Calculated properties

Q: What does r²SCAN+U give for orthorhombic Na<sub>3</sub>NiO<sub>4</sub> (Pmn2<sub>1</sub>)?
A: The magnetization M is 0.0 μB per atom.

Q: What does r²SCAN+rVV10 give for monoclinic ZnBeVN<sub>3</sub> (Cc)?
A: The magnetization M is 0.0 μB per atom.

Task: estimate the PBE result for Y2CF2 (P-3m1).
Answer: magnetization M 0.0 μB per atom

Q: What does HSE06+D3 give for tetragonal uranium nitride bromide (UNBr) (P4/nmm)?
A: The magnetization M is 0.7 μB per atom.